DFT results

Formula	Symmetry	Case	Theory	Remark	Result	measured
tetragonal C4 Si3 Zr1	P-4m2, tetragonal	keeping the TiSi<sub>3</sub>C<sub>4</sub> lattice	GGA-PBEsol	-	computed smallest direct gap 0.723 eV	-
TeSnO4	P213	-	GGA-PBEsol	-	mean electron effective mass 0.95 electron masses	-
monoclinic Ag2 Au1 La2 Zn1	Cm, monoclinic	-	HSE	-	computed band gap 0.00 eV	-
trigonal C1 Ga1 N1 Si1	P3m1, trigonal	-	r²SCAN	without LO-TO splitting	highest zone-center phonon frequency 797 cm⁻¹	-
orthorhombic tridymite (SiO2)	C2221	at 3 GPa	HSE06+BSE	-	binding energy of the lowest direct exciton 1.322 eV; refractive index at 589 nm with excitons 1.604	SiO2 (quartz) at ambient pressure: refractive index = 1.544 (at 589 nm, single tabulated index); SiO2 (α-quartz, P3121) at ambient pressure: exciton binding energy = 0.6 eV (single crystal, approximate, absorption edge minus first exciton peak)
trigonal Pb5 Sn1 Te6	P-3m1, trigonal	-	r²SCAN	without LO-TO splitting	highest zone-center phonon frequency 126 cm⁻¹	-
CuZn2GaS4	I-4	-	MVS	-	computed band gap 2.18 eV	-
cubic Al1 B1 Be1	F-43m, cubic	-	HSE	doubtful	computed smallest direct gap 2.955 eV	-